Relaxed structures from a DFT study of HCO adsorbed on Ru(10-15) precovered with 8.9 CO per nm²

They can include metastable forms and reference structures, such as a clean host or a free molecule. Learned potentials proposed many of the starting structures, and made any amorphous part.

A slab (C13HO13Ru80), relaxed in rev-vdW-DF2 with the first 40 atoms held:
107
Lattice="12.5651 0 0 -1.1695 10.7792 0 0 0 22.5" pbc="T T F"
Ru 6.883 0.747 6
Ru 6.591 3.442 6
Ru 6.299 6.136 6
Ru 6.006 8.831 6
Ru 0.308 0.034 6.134
Ru 0.016 2.728 6.134
Ru -0.276 5.423 6.134
Ru -0.569 8.118 6.134
Ru 4.544 1.856 6.804
Ru 4.252 4.551 6.804
Ru 3.96 7.246 6.804
Ru 3.667 9.941 6.804
Ru 10.535 1.143 6.937
Ru 10.242 3.838 6.937
Ru 9.95 6.533 6.937
Ru 9.657 9.227 6.937
Ru 2.498 0.271 7.607
Ru 2.205 2.966 7.607
Ru 1.913 5.661 7.607
Ru 1.621 8.355 7.607
Ru 8.196 2.252 7.741
Ru 7.903 4.947 7.741
Ru 7.611 7.642 7.741
Ru 7.318 10.337 7.741
Ru 0.159 1.381 8.411
Ru -0.134 4.075 8.411
Ru -0.426 6.77 8.411
Ru -0.718 9.465 8.411
Ru 6.149 0.667 8.544
Ru 5.857 3.362 8.544
Ru 5.564 6.057 8.544
Ru 5.272 8.752 8.544
Ru 10.385 2.49 9.214
Ru 10.092 5.185 9.214
Ru 9.8 7.88 9.214
Ru 9.508 10.574 9.214
Ru 3.81 1.777 9.348
Ru 3.518 4.471 9.348
Ru 3.225 7.166 9.348
Ru 2.933 9.861 9.348
Ru 8.337 0.9 9.985
Ru 8.055 3.597 9.998
Ru 7.747 6.292 9.99
Ru 7.468 8.992 10
Ru 1.769 0.191 10.116
Ru 1.467 2.881 10.115
Ru 1.181 5.585 10.122
Ru 0.882 8.282 10.115
Ru 5.99 2.015 10.789
Ru 5.703 4.714 10.781
Ru 5.396 7.391 10.782
Ru 5.118 10.098 10.775
Ru 11.957 1.299 10.897
Ru 11.685 3.978 10.935
Ru 11.366 6.688 10.886
Ru 11.108 9.402 10.941
Ru 3.92 0.425 11.646
Ru 3.63 3.107 11.569
Ru 3.045 8.496 11.579
Ru 9.656 2.424 11.746
Ru 9.332 5.106 11.691
Ru 3.346 5.829 11.683
Ru 9.045 7.801 11.686
Ru 8.779 10.468 11.754
Ru 1.251 4.223 12.346
Ru 0.722 9.634 12.323
Ru 1.595 1.513 12.44
Ru 0.941 6.963 12.411
Ru 7.573 0.825 12.48
Ru 7.332 3.529 12.537
Ru 7.044 6.229 12.452
Ru 6.723 8.875 12.544
Ru 11.841 2.697 13.181
Ru 11.489 5.332 13.197
Ru 11.208 8.059 13.202
Ru 11.001 10.7 13.181
C 9.687 1.042 13.311
Ru 5.294 1.883 13.339
Ru 4.366 10.028 13.334
Ru 5.043 4.635 13.382
Ru 4.754 7.319 13.359
C 3.097 4.775 13.564
H 8.71 0.947 13.988
O 10.709 1.15 14.189
C 1.952 1.428 14.311
C 7.963 3.67 14.33
O 2.171 4.515 14.325
C 1.135 7.201 14.305
C 7.375 8.927 14.336
C 10.33 6.59 14.392
C 6.003 0.606 14.806
C 11.492 4.071 14.768
C 5.651 6.103 14.76
C 4.242 8.644 14.843
C 10.984 9.279 14.775
C 4.971 3.274 14.894
O 9.593 6.514 15.299
O 2.162 1.374 15.445
O 8.316 3.716 15.425
O 1.285 7.32 15.443
O 7.738 8.989 15.427
O 6.154 6.154 15.82
O 6.429 0.65 15.899
O 11.426 3.907 15.923
O 10.91 9.444 15.93
O 4.729 3.174 16.032
O 3.953 8.59 15.977

A slab (C13HO13Ru80), relaxed in rev-vdW-DF2 with the first 40 atoms held:
107
Lattice="12.5651 0 0 -1.1695 10.7792 0 0 0 22.5" pbc="T T F"
Ru 6.883 0.747 6
Ru 6.591 3.442 6
Ru 6.299 6.136 6
Ru 6.006 8.831 6
Ru 0.308 0.034 6.134
Ru 0.016 2.728 6.134
Ru -0.276 5.423 6.134
Ru -0.569 8.118 6.134
Ru 4.544 1.856 6.804
Ru 4.252 4.551 6.804
Ru 3.96 7.246 6.804
Ru 3.667 9.941 6.804
Ru 10.535 1.143 6.937
Ru 10.242 3.838 6.937
Ru 9.95 6.533 6.937
Ru 9.657 9.227 6.937
Ru 2.498 0.271 7.607
Ru 2.205 2.966 7.607
Ru 1.913 5.661 7.607
Ru 1.621 8.355 7.607
Ru 8.196 2.252 7.741
Ru 7.903 4.947 7.741
Ru 7.611 7.642 7.741
Ru 7.318 10.337 7.741
Ru 0.159 1.381 8.411
Ru -0.134 4.075 8.411
Ru -0.426 6.77 8.411
Ru -0.718 9.465 8.411
Ru 6.149 0.667 8.544
Ru 5.857 3.362 8.544
Ru 5.564 6.057 8.544
Ru 5.272 8.752 8.544
Ru 10.385 2.49 9.214
Ru 10.092 5.185 9.214
Ru 9.8 7.88 9.214
Ru 9.508 10.574 9.214
Ru 3.81 1.777 9.348
Ru 3.518 4.471 9.348
Ru 3.225 7.166 9.348
Ru 2.933 9.861 9.348
Ru 8.351 0.901 10.005
Ru 8.041 3.599 9.998
Ru 7.773 6.303 10.014
Ru 7.464 8.991 10.018
Ru 1.751 0.195 10.128
Ru 1.465 2.88 10.126
Ru 1.169 5.582 10.12
Ru 0.888 8.281 10.116
Ru 5.994 2.025 10.764
Ru 5.696 4.697 10.768
Ru 5.407 7.414 10.769
Ru 5.125 10.093 10.762
Ru 11.986 1.294 10.944
Ru 11.667 3.995 10.889
Ru 11.393 6.682 10.932
Ru 11.079 9.371 10.903
Ru 3.911 0.435 11.563
Ru 3.629 3.129 11.624
Ru 3.352 5.808 11.561
Ru 3.049 8.507 11.63
Ru 9.628 2.412 11.695
Ru 9.336 5.087 11.697
Ru 9.02 7.787 11.789
Ru 8.722 10.487 11.814
Ru 1.661 1.56 12.333
Ru 1.282 4.204 12.431
Ru 1.031 6.948 12.429
Ru 0.7 9.645 12.445
Ru 7.574 0.852 12.539
Ru 7.295 3.524 12.456
Ru 7.004 6.19 12.537
Ru 6.67 8.922 12.479
Ru 11.275 8.041 13.105
Ru 10.942 10.736 13.137
Ru 11.838 2.616 13.203
Ru 11.486 5.323 13.229
Ru 5.228 1.96 13.331
Ru 4.982 4.606 13.334
Ru 4.688 7.346 13.322
Ru 4.379 9.991 13.302
C 9.198 9.773 13.749
O 9.334 8.408 13.8
C 1.66 3.984 14.292
C 7.612 6.145 14.348
C 1.542 7.139 14.256
C 0.797 10.094 14.299
C 8.072 1.077 14.361
C 10.609 3.841 14.366
C 5.226 8.767 14.733
H 8.73 10.142 14.677
C 5.067 0.561 14.809
C 11.818 1.394 14.754
C 5.607 3.314 14.831
C 4.616 5.954 14.843
C 11.211 6.407 14.795
O 9.859 3.727 15.261
O 1.893 3.865 15.417
O 7.947 6.13 15.448
O 1.772 7.244 15.383
O 0.875 10.305 15.436
O 8.366 1.172 15.473
O 5.734 8.831 15.793
O 4.783 0.474 15.943
O 11.754 1.151 15.895
O 5.987 3.355 15.939
O 11.072 6.784 15.887
O 4.381 5.949 15.99

A slab (C13HO13Ru80), relaxed in rev-vdW-DF2 with the first 40 atoms held:
107
Lattice="12.5651 0 0 -1.1695 10.7792 0 0 0 22.5" pbc="T T F"
Ru 6.883 0.747 6
Ru 6.591 3.442 6
Ru 6.299 6.136 6
Ru 6.006 8.831 6
Ru 0.308 0.034 6.134
Ru 0.016 2.728 6.134
Ru -0.276 5.423 6.134
Ru -0.569 8.118 6.134
Ru 4.544 1.856 6.804
Ru 4.252 4.551 6.804
Ru 3.96 7.246 6.804
Ru 3.667 9.941 6.804
Ru 10.535 1.143 6.937
Ru 10.242 3.838 6.937
Ru 9.95 6.533 6.937
Ru 9.657 9.227 6.937
Ru 2.498 0.271 7.607
Ru 2.205 2.966 7.607
Ru 1.913 5.661 7.607
Ru 1.621 8.355 7.607
Ru 8.196 2.252 7.741
Ru 7.903 4.947 7.741
Ru 7.611 7.642 7.741
Ru 7.318 10.337 7.741
Ru 0.159 1.381 8.411
Ru -0.134 4.075 8.411
Ru -0.426 6.77 8.411
Ru -0.718 9.465 8.411
Ru 6.149 0.667 8.544
Ru 5.857 3.362 8.544
Ru 5.564 6.057 8.544
Ru 5.272 8.752 8.544
Ru 10.385 2.49 9.214
Ru 10.092 5.185 9.214
Ru 9.8 7.88 9.214
Ru 9.508 10.574 9.214
Ru 3.81 1.777 9.348
Ru 3.518 4.471 9.348
Ru 3.225 7.166 9.348
Ru 2.933 9.861 9.348
Ru 8.335 0.904 9.991
Ru 8.038 3.602 10
Ru 7.746 6.299 9.991
Ru 7.453 8.989 9.993
Ru 1.746 0.193 10.12
Ru 1.475 2.875 10.144
Ru 1.155 5.581 10.124
Ru 0.886 8.264 10.127
Ru 5.995 2.017 10.78
Ru 5.707 4.704 10.784
Ru 5.404 7.412 10.765
Ru 5.116 10.086 10.768
Ru 11.687 4.011 10.937
Ru 11.395 6.686 10.909
Ru 11.084 9.379 10.896
Ru 11.988 1.294 10.951
Ru 3.904 0.424 11.576
Ru 3.637 3.119 11.639
Ru 3.318 5.81 11.575
Ru 3.037 8.501 11.64
Ru 9.644 2.39 11.684
Ru 9.355 5.138 11.687
Ru 9.039 7.793 11.677
Ru 8.728 10.492 11.692
Ru 1.637 1.512 12.337
Ru 1.034 6.894 12.334
Ru 0.692 9.576 12.431
Ru 7.583 0.799 12.536
Ru 7.321 3.524 12.514
Ru 1.291 4.208 12.46
Ru 6.994 6.238 12.539
Ru 6.711 8.912 12.457
Ru 11.716 2.659 13.15
Ru 11.206 7.963 13.162
Ru 10.954 10.712 13.213
Ru 5.245 1.964 13.328
C 9.824 3.849 13.325
Ru 4.984 4.608 13.326
Ru 4.652 7.356 13.331
Ru 4.388 9.991 13.32
Ru 11.498 5.307 13.366
C 9.83 9.273 14.142
O 8.884 3.693 14.154
C 1.951 3.808 14.203
C 8.185 0.835 14.35
C 1.079 9.223 14.27
C 7.539 6.335 14.367
C 4.924 0.567 14.768
C 5.687 3.333 14.805
C 4.404 5.961 14.793
C 11.063 6.906 14.819
C 5.007 8.717 14.831
C 0.031 0.51 14.963
O 9.019 9.161 14.987
C 11.85 4.417 15.124
O 11.871 3.163 15.174
O 2.286 3.542 15.278
O 8.524 0.869 15.448
O 1.31 9.013 15.383
O 7.837 6.374 15.477
O 4.497 0.493 15.858
O 6.085 3.381 15.907
O 4.03 5.887 15.901
O 5.363 8.774 15.947
O 0.352 0.721 16.05
O 10.894 6.93 15.979
H 12.015 4.941 16.087

A slab (C13HO13Ru80), relaxed in rev-vdW-DF2 with the first 40 atoms held:
107
Lattice="12.5651 0 0 -1.1695 10.7792 0 0 0 22.5" pbc="T T F"
Ru 6.883 0.747 6
Ru 6.591 3.442 6
Ru 6.299 6.136 6
Ru 6.006 8.831 6
Ru 0.308 0.034 6.134
Ru 0.016 2.728 6.134
Ru -0.276 5.423 6.134
Ru -0.569 8.118 6.134
Ru 4.544 1.856 6.804
Ru 4.252 4.551 6.804
Ru 3.96 7.246 6.804
Ru 3.667 9.941 6.804
Ru 10.535 1.143 6.937
Ru 10.242 3.838 6.937
Ru 9.95 6.533 6.937
Ru 9.657 9.227 6.937
Ru 2.498 0.271 7.607
Ru 2.205 2.966 7.607
Ru 1.913 5.661 7.607
Ru 1.621 8.355 7.607
Ru 8.196 2.252 7.741
Ru 7.903 4.947 7.741
Ru 7.611 7.642 7.741
Ru 7.318 10.337 7.741
Ru 0.159 1.381 8.411
Ru -0.134 4.075 8.411
Ru -0.426 6.77 8.411
Ru -0.718 9.465 8.411
Ru 6.149 0.667 8.544
Ru 5.857 3.362 8.544
Ru 5.564 6.057 8.544
Ru 5.272 8.752 8.544
Ru 10.385 2.49 9.214
Ru 10.092 5.185 9.214
Ru 9.8 7.88 9.214
Ru 9.508 10.574 9.214
Ru 3.81 1.777 9.348
Ru 3.518 4.471 9.348
Ru 3.225 7.166 9.348
Ru 2.933 9.861 9.348
Ru 8.337 0.9 9.985
Ru 8.054 3.597 9.998
Ru 7.747 6.292 9.99
Ru 7.468 8.992 9.999
Ru 1.769 0.191 10.116
Ru 1.466 2.88 10.115
Ru 1.181 5.585 10.122
Ru 0.882 8.282 10.115
Ru 5.99 2.015 10.789
Ru 5.703 4.714 10.781
Ru 5.396 7.391 10.782
Ru 5.118 10.098 10.775
Ru 11.957 1.299 10.897
Ru 11.685 3.978 10.935
Ru 11.366 6.688 10.886
Ru 11.108 9.401 10.941
Ru 3.92 0.425 11.646
Ru 3.63 3.107 11.569
Ru 3.044 8.496 11.579
Ru 9.655 2.425 11.745
Ru 9.332 5.106 11.69
Ru 3.345 5.829 11.684
Ru 9.044 7.801 11.686
Ru 8.778 10.469 11.754
Ru 1.252 4.222 12.346
Ru 0.72 9.633 12.324
Ru 1.594 1.512 12.44
Ru 0.94 6.963 12.412
Ru 7.573 0.825 12.48
Ru 7.332 3.529 12.537
Ru 7.044 6.229 12.452
Ru 6.722 8.875 12.544
Ru 11.84 2.7 13.183
Ru 11.49 5.332 13.197
Ru 11.205 8.059 13.201
Ru 10.998 10.696 13.182
C 9.687 1.042 13.31
Ru 5.294 1.883 13.34
Ru 4.364 10.028 13.334
Ru 5.043 4.635 13.383
Ru 4.752 7.319 13.359
C 3.096 4.774 13.564
H 8.708 0.949 13.987
O 10.708 1.153 14.188
C 1.952 1.415 14.31
C 7.963 3.662 14.33
O 2.171 4.512 14.325
C 1.125 7.199 14.306
C 7.359 8.93 14.341
C 10.322 6.579 14.385
C 5.999 0.605 14.807
C 11.498 4.066 14.769
C 5.646 6.104 14.763
C 4.229 8.642 14.841
C 10.942 9.277 14.773
C 4.97 3.274 14.894
O 9.579 6.507 15.288
O 2.164 1.352 15.444
O 8.316 3.702 15.426
O 1.269 7.317 15.446
O 7.712 8.993 15.435
O 6.147 6.154 15.823
O 6.422 0.646 15.902
O 11.434 3.912 15.925
O 10.835 9.433 15.926
O 4.729 3.175 16.033
O 3.931 8.589 15.973

A slab (C13HO13Ru80), relaxed in rev-vdW-DF2 with the first 40 atoms held:
107
Lattice="12.5651 0 0 -1.1695 10.7792 0 0 0 22.5" pbc="T T F"
Ru 6.883 0.747 6
Ru 6.591 3.442 6
Ru 6.299 6.136 6
Ru 6.006 8.831 6
Ru 0.308 0.034 6.134
Ru 0.016 2.728 6.134
Ru -0.276 5.423 6.134
Ru -0.569 8.118 6.134
Ru 4.544 1.856 6.804
Ru 4.252 4.551 6.804
Ru 3.96 7.246 6.804
Ru 3.667 9.941 6.804
Ru 10.535 1.143 6.937
Ru 10.242 3.838 6.937
Ru 9.95 6.533 6.937
Ru 9.657 9.227 6.937
Ru 2.498 0.271 7.607
Ru 2.205 2.966 7.607
Ru 1.913 5.661 7.607
Ru 1.621 8.355 7.607
Ru 8.196 2.252 7.741
Ru 7.903 4.947 7.741
Ru 7.611 7.642 7.741
Ru 7.318 10.337 7.741
Ru 0.159 1.381 8.411
Ru -0.134 4.075 8.411
Ru -0.426 6.77 8.411
Ru -0.718 9.465 8.411
Ru 6.149 0.667 8.544
Ru 5.857 3.362 8.544
Ru 5.564 6.057 8.544
Ru 5.272 8.752 8.544
Ru 10.385 2.49 9.214
Ru 10.092 5.185 9.214
Ru 9.8 7.88 9.214
Ru 9.508 10.574 9.214
Ru 3.81 1.777 9.348
Ru 3.518 4.471 9.348
Ru 3.225 7.166 9.348
Ru 2.933 9.861 9.348
Ru 8.334 0.901 9.983
Ru 8.055 3.597 9.995
Ru 7.746 6.293 9.993
Ru 7.471 8.992 9.999
Ru 1.77 0.197 10.111
Ru 1.466 2.884 10.122
Ru 1.18 5.589 10.136
Ru 0.88 8.265 10.123
Ru 5.988 2.016 10.789
Ru 5.704 4.711 10.78
Ru 5.402 7.393 10.782
Ru 5.117 10.095 10.779
Ru 11.961 1.291 10.888
Ru 11.683 3.969 10.939
Ru 11.375 6.697 10.886
Ru 11.098 9.412 10.934
Ru 3.932 0.429 11.649
Ru 3.63 3.1 11.563
Ru 3.044 8.5 11.576
Ru 9.654 2.428 11.74
Ru 9.332 5.105 11.687
Ru 3.342 5.831 11.667
Ru 9.047 7.796 11.688
Ru 8.782 10.472 11.75
Ru 0.925 6.932 12.336
Ru 1.593 1.539 12.43
Ru 1.246 4.255 12.354
Ru 0.74 9.614 12.436
Ru 7.569 0.823 12.482
Ru 7.337 3.53 12.537
Ru 7.038 6.218 12.463
Ru 6.73 8.879 12.539
Ru 11.836 2.704 13.184
Ru 11.528 5.353 13.176
Ru 11.216 8.028 13.204
Ru 10.977 10.693 13.193
C 9.679 1.047 13.304
Ru 5.287 1.892 13.343
Ru 4.396 10.029 13.345
Ru 5.025 4.639 13.368
Ru 4.742 7.318 13.352
C 3.099 5.035 13.6
H 8.701 0.95 13.985
O 10.701 1.161 14.183
C 1.855 1.709 14.312
C 7.972 3.655 14.329
O 2.142 4.835 14.339
C 7.368 8.931 14.336
C 1.202 9.449 14.28
C 10.443 6.602 14.47
C 5.758 6.117 14.688
C 10.801 9.295 14.747
C 5.982 0.627 14.82
C 11.54 4.023 14.756
C 4.922 3.293 14.885
C 4.366 8.621 14.868
O 8.328 3.695 15.424
O 9.741 6.489 15.399
O 7.702 8.987 15.436
O 1.412 9.374 15.413
O 2.012 1.801 15.452
O 6.312 6.159 15.723
O 6.394 0.679 15.918
O 11.473 3.929 15.918
O 10.622 9.414 15.896
O 4.683 3.206 16.026
O 4.172 8.581 16.022

A slab (C12O12Ru80), relaxed in rev-vdW-DF2 with the first 40 atoms held:
104
Lattice="12.5651 0 0 -1.1695 10.7792 0 0 0 22.5" pbc="T T F"
Ru 6.883 0.747 6
Ru 6.591 3.442 6
Ru 6.299 6.136 6
Ru 6.006 8.831 6
Ru 0.308 0.034 6.134
Ru 0.016 2.728 6.134
Ru -0.276 5.423 6.134
Ru -0.569 8.118 6.134
Ru 4.544 1.856 6.804
Ru 4.252 4.551 6.804
Ru 3.96 7.246 6.804
Ru 3.667 9.941 6.804
Ru 10.535 1.143 6.937
Ru 10.242 3.838 6.937
Ru 9.95 6.533 6.937
Ru 9.657 9.227 6.937
Ru 2.498 0.271 7.607
Ru 2.205 2.966 7.607
Ru 1.913 5.661 7.607
Ru 1.621 8.355 7.607
Ru 8.196 2.252 7.741
Ru 7.903 4.947 7.741
Ru 7.611 7.642 7.741
Ru 7.318 10.337 7.741
Ru 0.159 1.381 8.411
Ru -0.134 4.075 8.411
Ru -0.426 6.77 8.411
Ru -0.718 9.465 8.411
Ru 6.149 0.667 8.544
Ru 5.857 3.362 8.544
Ru 5.564 6.057 8.544
Ru 5.272 8.752 8.544
Ru 10.385 2.49 9.214
Ru 10.092 5.185 9.214
Ru 9.8 7.88 9.214
Ru 9.508 10.574 9.214
Ru 3.81 1.777 9.348
Ru 3.518 4.471 9.348
Ru 3.225 7.166 9.348
Ru 2.933 9.861 9.348
Ru 8.339 0.902 10.006
Ru 8.055 3.597 9.99
Ru 7.745 6.293 9.995
Ru 7.47 8.992 9.991
Ru 1.769 0.191 10.116
Ru 1.47 2.882 10.115
Ru 1.179 5.584 10.119
Ru 0.88 8.281 10.114
Ru 5.997 2.006 10.777
Ru 5.706 4.713 10.779
Ru 5.403 7.395 10.784
Ru 5.118 10.107 10.764
Ru 11.946 1.299 10.898
Ru 11.679 3.991 10.933
Ru 11.368 6.687 10.883
Ru 11.105 9.387 10.934
Ru 3.925 0.424 11.645
Ru 3.638 3.108 11.567
Ru 3.038 8.5 11.585
Ru 9.648 2.396 11.716
Ru 9.333 5.109 11.686
Ru 3.34 5.82 11.687
Ru 9.047 7.796 11.686
Ru 8.766 10.498 11.718
Ru 1.256 4.221 12.341
Ru 0.727 9.638 12.315
Ru 1.571 1.517 12.441
Ru 0.947 6.966 12.412
Ru 7.598 0.828 12.467
Ru 7.365 3.498 12.536
Ru 7.042 6.233 12.459
Ru 6.746 8.909 12.538
Ru 11.825 2.675 13.129
Ru 10.987 10.694 13.122
Ru 11.48 5.323 13.207
Ru 11.188 8.056 13.209
Ru 5.321 1.885 13.325
Ru 4.763 7.32 13.348
Ru 4.391 10.03 13.325
Ru 5.055 4.629 13.376
C 3.107 4.777 13.57
C 1.907 1.412 14.316
C 8.016 3.557 14.326
O 2.181 4.513 14.329
C 1.141 7.227 14.301
C 7.394 9.034 14.328
C 10.315 6.587 14.397
C 11.451 4.055 14.732
C 5.725 6.107 14.717
C 10.868 9.303 14.728
C 6.128 0.62 14.753
C 4.301 8.668 14.841
C 5.004 3.275 14.891
O 9.57 6.503 15.297
O 8.354 3.58 15.427
O 1.299 7.365 15.437
O 7.729 9.105 15.427
O 2.11 1.348 15.451
O 6.619 0.677 15.819
O 6.256 6.167 15.764
O 11.392 3.772 15.866
O 10.74 9.541 15.867
O 4.773 3.159 16.03
O 4.038 8.595 15.981
